compound; symmetry; system; functional; result; observed
In6NP4As; R3; -; HSE06; "calculated maximum bandgap in the neighbourhood of the Fermi energy 0.472 eV; calculated ε(lowest unoccupied) − ε(highest occupied) 0.472 eV"; -
SrPbTi2O6; C2/m, No. 12; neutral Va_Pb defect, supercell of 40 atoms; DD-r2SCANH; "calculated maximum bandgap in the neighbourhood of the Fermi energy 2.974 eV; calculated ε(lowest unoccupied) − ε(highest occupied) 2.974 eV"; Pb0.5Sr0.5TiO3 (alloy): optical gap 3.55 eV (film)
ordered Cd0.75Zn0.25S0.25Se0.75; Amm2, No. 38; Cu_Zn defect, 1 in every 4 substituted; HSE06; "calculated maximum bandgap in the neighbourhood of the Fermi energy 1.419 eV; calculated ε(lowest unoccupied) − ε(highest occupied) 0.000 eV"; -
ordered CuGaS1.5Te0.5; C2, No. 5; -; DSH; "calculated maximum bandgap in the neighbourhood of the Fermi energy 2.225 eV; calculated ε(lowest unoccupied) − ε(highest occupied) 2.225 eV"; -
RbMnI3; P-1, No. 2; -; HSE06; "calculated maximum bandgap in the neighbourhood of the Fermi energy 4.438 eV; calculated ε(lowest unoccupied) − ε(highest occupied) 4.438 eV; largest on-site spin moment 4.593 μ_B"; -
yavapaiite-type BaZrP2O8; -; F_O defect (site 3 of 3), 1 in every 24 substituted; r2SCAN50; "calculated maximum bandgap in the neighbourhood of the Fermi energy 5.126 eV; calculated ε(lowest unoccupied) − ε(highest occupied) 4.784 eV; total magnetic moment per cell 1 μ_B; largest on-site spin moment 0.480 μ_B"; -
NaCuClI; P3m1, No. 156; -; GW (G0W0@PBEsol); "calculated maximum bandgap in the neighbourhood of the Fermi energy 2.776 eV; calculated ε(lowest unoccupied) − ε(highest occupied) 2.776 eV"; -
Y2HfO5; C2/c, No. 15; -; DD-PBE0; "calculated maximum bandgap in the neighbourhood of the Fermi energy 7.012 eV; calculated ε(lowest unoccupied) − ε(highest occupied) 7.012 eV"; -